At the r2SCAN meta-GGA level, K2LiAlAs2 in Ibam shows a theoretical density of 2.92 g/cm3 and a cohesive energy of 2.91 eV atom⁻¹. According to r2SCAN meta-GGA, Sc3ReAu2 in P-3m1 has a theoretical density of 10.78 g/cm3, an energy relative to competing phases of 155 meV per atom, a cohesive energy of 4.96 eV atom⁻¹ and a total DOS at the Fermi energy of 0.52 per eV per atom. At the r²SCAN+rVV10 level, TlAlTi2O6 in Immm shows a theoretical density of 5.35 g/cm3 and a cohesive energy of 6.26 eV atom⁻¹. At the r2SCAN meta-GGA level, Mg2AlSi2N5 in Cc shows a theoretical density of 3.19 g/cm3, an energy relative to competing phases of 86 meV per atom and a cohesive energy of 5.36 eV atom⁻¹. At the r2SCAN meta-GGA level, Na2PdC2 in P4/mmm shows a theoretical density of 4.02 g/cm3, an energy relative to competing phases of 87 meV per atom, a cohesive energy of 4.26 eV atom⁻¹ and a total DOS at the Fermi energy of 0.04 per eV per atom. According to r²SCAN+rVV10, Pm2Ac3AsS3 in P3m1 has a theoretical density of 7.18 g/cm3, an energy relative to competing phases of 38 meV per atom and a total DOS at the Fermi energy of 0.44 per eV per atom. According to r2SCAN meta-GGA, NaCoS2 in Fd-3m has a theoretical density of 3.88 g/cm3, an energy relative to competing phases of 60 meV per atom and a cohesive energy of 3.70 eV atom⁻¹. According to r2SCAN meta-GGA, GdWB2 in C2/m has a theoretical density of 11.18 g/cm3, a cohesive energy of 6.41 eV atom⁻¹ and a total DOS at the Fermi energy of 0.32 per eV per atom. At the r²SCAN+rVV10 level, CuF3 in R-3c shows a theoretical density of 4.67 g/cm3 and a cohesive energy of 3.40 eV atom⁻¹. According to r²SCAN+U, Ba2CaCuFe2F14 in C2/c has a theoretical density of 4.58 g/cm3 and an energy relative to competing phases of -4 meV per atom. According to r2SCAN meta-GGA, UTa2C3 in P-3m1 has a theoretical density of 14.40 g/cm3, a cohesive energy of 8.00 eV atom⁻¹ and a total DOS at the Fermi energy of 0.619 per eV per atom. At the r²SCAN+rVV10 level, Rb2NaAu3Bi2 in P21/m shows a theoretical density of 8.22 g/cm3, an energy relative to competing phases of 22 meV per atom and a cohesive energy of 2.78 eV atom⁻¹. According to r²SCAN+U, KCrF3 in Fmmm has a theoretical density of 3.39 g/cm3 and an energy relative to competing phases of 71 meV per atom. According to r2SCAN meta-GGA, ordered TaSb0.25As0.75 in C2 (nonmagnetic calculation) has a theoretical density of 12.13 g/cm3, a cohesive energy of 5.79 eV atom⁻¹ and a total DOS at the Fermi energy of 0.10 per eV per atom. According to r²SCAN+U, Cr3O8 in Pnnm has a theoretical density of 3.08 g/cm3 and an energy relative to competing phases of 54 meV per atom. According to LAK, CaMgSi in Pnma has a theoretical density of 2.27 g/cm3 and an energy relative to competing phases of -77 meV per atom. At the DFT (PBE) level, LiUN2 in I41/amd shows a theoretical density of 8.56 g/cm3, a cohesive energy of 5.80 eV atom⁻¹ and a total DOS at the Fermi energy of 0.63 per eV per atom. Measurements on CoAsS (cobaltite, Pca21) find a density of 6.275 g/cm³ (X-ray). At the DFT (PBE) level, CoAsS in Pmn21 shows a theoretical density of 6.16 g/cm3, an energy relative to competing phases of -83 meV per atom, a cohesive energy of 4.14 eV atom⁻¹ and a total DOS at the Fermi energy of 0.075 per eV per atom. At the r2SCAN meta-GGA level, Sr3TeS2 in P-3m1 shows a theoretical density of 4.10 g/cm3, an energy relative to competing phases of 37 meV per atom and a cohesive energy of 4.55 eV atom⁻¹. According to r2SCAN meta-GGA, Ti3VB5O in Cmcm (nonmagnetic calculation) has a theoretical density of 4.98 g/cm3, a cohesive energy of 6.62 eV atom⁻¹ and a total DOS at the Fermi energy of 0.231 per eV per atom. At the r2SCAN meta-GGA level, MnFeBe4 in P-3m1 shows a theoretical density of 4.54 g/cm3, an energy relative to competing phases of -5 meV per atom, a cohesive energy of 4.09 eV atom⁻¹ and a total DOS at the Fermi energy of 0.26 per eV per atom. At the r2SCAN meta-GGA level, NaLi2Cl3 in Cmc21 shows a theoretical density of 1.74 g/cm3, an energy relative to competing phases of 33 meV per atom and a cohesive energy of 3.40 eV atom⁻¹. Measurements on TlF (Pbcm) find a density of 8.36 g/cm³ (293 K) and a cohesive energy of 582 kJ/mol (heats of formation). At the DFT (PBE) level, TlF in I-43m shows a theoretical density of 8.92 g/cm3, an energy relative to competing phases of 101 meV per atom and a cohesive energy of 3.22 eV atom⁻¹. At the r²SCAN+U level, Li2Fe3Te2O12 in R-3 shows a theoretical density of 5.47 g/cm3 and an energy relative to competing phases of 112 meV per atom. According to r²SCAN+rVV10, FeNbBr8 in Cmcm has a theoretical density of 4.19 g/cm3, an energy relative to competing phases of 13 meV per atom and a cohesive energy of 3.22 eV atom⁻¹. According to r²SCANh, K6CrSbTe3 in P63mc has a theoretical density of 2.99 g/cm3. According to r2SCAN meta-GGA, NiIn2Sn in P4/nmm (no spin) has a theoretical density of 7.77 g/cm3, a cohesive energy of 3.30 eV atom⁻¹ and a total DOS at the Fermi energy of 0.43 per eV per atom. According to r2SCAN meta-GGA, LiN in P4/mmm has a theoretical density of 1.64 g/cm3, an energy relative to competing phases of 59 meV per atom, a cohesive energy of 3.51 eV atom⁻¹ and a total DOS at the Fermi energy of 0.19 per eV per atom. According to r2SCAN meta-GGA, Rb2IrF6 in P-3m1 has a theoretical density of 5.42 g/cm3, an energy relative to competing phases of -96 meV per atom and a cohesive energy of 3.98 eV atom⁻¹. According to DFT (PBE), LaOsP in P4/nmm (no spin) has a theoretical density of 8.89 g/cm3, a cohesive energy of 6.19 eV atom⁻¹ and a total DOS at the Fermi energy of 0.21 per eV per atom. As measured, CeB4 (P4/mbm) has a density of 5.74 g/cm³ (tetragonal, pycnometry). At the DFT (PBE) level, CeB4 in P4/mbm shows a theoretical density of 5.81 g/cm3, an energy relative to competing phases of -104 meV per atom, a cohesive energy of 6.50 eV atom⁻¹ and a total DOS at the Fermi energy of 0.66 per eV per atom. At the r²SCAN+rVV10 level, MgCr2VS6 in R-3 shows a theoretical density of 3.46 g/cm3, an energy relative to competing phases of 70 meV per atom, a cohesive energy of 4.40 eV atom⁻¹ and a total DOS at the Fermi energy of 0.42 per eV per atom.